Within B2GP-PLYP-D3(BJ)//ωB97X-D3(BJ), the gas-phase ion-pair formation e⁻ + GaHFCl → GaFCl⁺ + H⁻ + e⁻ (remark: not checked against measurements) is found to have a thermochemical onset at 0 K of 11.36 eV.